Calculations on Ti substituting for Sc at the coincidence interface of Al3Sc(111) with Ti(0001) (solute coverage 1 atom per 0.87 nm², 1:4 coincidence cell, 0° rotation, Ti strained -1.6% and -1.6%) with r2SCAN (remark: not checked against measurements; an idealized interface, with no sites tried inside the Ti; the conductor would break within itself first) yield an E_seg^FS from substitutional bulk Al3Sc to the Ti fracture surface (negative = favorable) of 2.99 eV.